r2SCAN+rVV10 run on Hf2RbBr9 (space group No. 13) finished: cv at 298 K = 0.250 kJ/(kg K)
r²SCAN run on MgV2O6 (space group Amm2) finished: cv at 298 K = 0.714 kJ/(kg K)
r2SCAN+U run on VYF5 (space group No. 15) finished: cv at 298 K = 0.635 kJ/(kg K)
r²SCAN run on Mg5Ca2Si8O22F2 (space group No. 12) finished: cv at 298 K = 0.777 kJ/(kg K)
r2SCAN+rVV10 run on InBiAg2S4 (space group No. 31) finished: cv at 298 K = 0.280 kJ/(kg K)
r²SCAN run on Ag2CdGeS4 (space group Pmn21) finished: cv at 298 K = 0.347 kJ/(kg K)
r2SCAN+rVV10 run on Sr(OH)2·H2O (space group No. 26) finished: cv at 298 K = 0.808 kJ/(kg K)
r²SCAN run on HoN (space group Fm-3m) finished: cv at 298 K = 0.234 kJ/(kg K)
r²SCAN run on Be17Ca12O29 (space group No. 216) finished: cv at 298 K = 0.862 kJ/(kg K)
r2SCAN+rVV10 run on ordered GeSe0.5S0.5 (space group No. 160) finished: cv at 298 K = 0.366 kJ/(kg K)
r²SCAN run on copper selenate (CuSeO4) (space group No. 11) finished: cv at 298 K = 0.533 kJ/(kg K)
r²SCAN run on InIrZrMg (space group No. 216) finished: cv at 298 K = 0.221 kJ/(kg K)
r2SCAN+rVV10 run on MnGa2Te3S (space group P1) finished: cv at 298 K = 0.271 kJ/(kg K)
r²SCAN run on NbLaNaKO5 (space group No. 129) finished: cv at 298 K = 0.489 kJ/(kg K)
r²SCAN run on Nd2As4O9 (space group No. 2) finished: cv at 298 K = 0.400 kJ/(kg K)
r²SCAN run on PtMgF6 (space group No. 148) finished: cv at 298 K = 0.477 kJ/(kg K)
r2SCAN+U run on MnZr4P6O24 (space group No. 148) finished: cv at 298 K = 0.578 kJ/(kg K)
r²SCAN run on langasite-type SNGS finished: cv at 298 K = 0.494 kJ/(kg K)
r²SCAN run on Ca2PN3 (space group No. 64) finished: cv at 298 K = 0.680 kJ/(kg K)
r²SCAN run on LaSiF7 (space group No. 14) finished: cv at 298 K = 0.583 kJ/(kg K)
r²SCAN run on Al2CuAgS4 (space group No. 121) finished: cv at 298 K = 0.493 kJ/(kg K)
r²SCAN run on Lu2MgS4 (space group Fd-3m) finished: cv at 298 K = 0.317 kJ/(kg K)
r²SCAN run on Sr2NF (space group Fd-3m) finished: cv at 298 K = 0.438 kJ/(kg K)
r²SCAN run on Li2CeP2 (space group P-3m1) finished: cv at 298 K = 0.509 kJ/(kg K)